According to r2SCAN on r2SCAN+rVV10 geometries, an F atom (bonded to Si of the surface) of adsorbed atomic F on SiO₂(101) (α-cristobalite, single SiOH: 4.9 nm⁻²) (0.61 nm⁻² coverage) (remark: at best metastable, as a reacted form is lower; a bond of the surface opens) has a Bader atomic charge q(F) in the electronic ground state of -0.84 e, a Q_Bader of F (final state, incl. core-hole charge) of 0.00 e and a change in adsorbate Bader electron population from the ground state to the core-hole state (overestimates electron transfer) of 0.16.
At the r2SCAN on r2SCAN+rVV10 geometries level, an F atom (bonded to N; one of 3 alike) of intact adsorbed NF3 on fluorinated monoclinic HfO₂(001) surface with 7.6 bridging F atoms per nm² (0.95 nm⁻² coverage) (remark: one of several forms of this termination; the surface is metastable, as it has a lower form; at best metastable, as a reacted form is lower) shows a Bader atomic charge q(F) in the electronic ground state of -0.27 e.
At the r2SCAN on r2SCAN+rVV10 geometries level, an F atom (bonded to B; F-B 1.34 Å) of intact adsorbed BF3 on bare GaAs(110) (coverage 0.74 per nm²) shows a Bader atomic charge q(F) in the electronic ground state of -0.84 e, a Q_Bader of F (final state, incl. core-hole charge) of -0.01 e and a change in adsorbate Bader electron population from the ground state to the core-hole state (overestimates electron transfer) of 0.37.